With LDA, we obtain for a (111)-stacked superlattice of perovskite-structured SrTiO₃ and BaTiO₃ (alternating slabs of 1 and 1 cation planes, no applied stress, R3m, pseudocubic basis (a ≤ b ≤ c)) (remark: not checked against measurements; omits the quantum motion that keeps real SrTiO3 non-polar) a mean Ti polar displacement along the a axis of 0.050 Å, an average b-axis polar displacement of titanium atoms of 0.050 Å and a site-averaged Ti polar displacement δc of 0.050 Å. Calculations on NbPSe (space group Immm) (r2SCAN-relaxed structure, a < b < c) with LAK + Boltzmann transport with a constant relaxation time (remark: the same calculation in r2SCAN missed its lab check on Hall coefficients for a constant mean free path; a component's sign depends on the scattering that is assumed; so anisotropic that a polycrystal's value can lie far from the mean) yield an ordinary RH (B ∥ a, B → 0, 295 K) of 2.79 ×10⁻¹⁰ m³/C, a low-field Hall coefficient R0 for H ∥ b at T = 295 K of -3.27 ×10⁻¹⁰ m³/C, a 295 K low-field ordinary Hall coefficient (B along c, electrons negative, holes positive) of -3.16 ×10⁻¹⁰ m³/C and a low-field ordinary Hall constant at 295 K, averaged over field directions (positive if hole-like) of -1.21 ×10⁻¹⁰ m³/C. With rev-vdW-DF2, we obtain for breakdown of IrCl(CO) already adsorbed on iridium (111) into IrCl* and CO* (remark: this method missed its lab check) a barrier height from the adsorbed reactant to the transition state of 0.41 eV. With PBEsol, we obtain for zinc blende AlN doped with 8.33% In on the cation sites (fully relaxed, single Al₄₄In₄N₄₈ SQS) (remark: not checked against measurements) an E − Ewz of 24.3 meV per formula unit.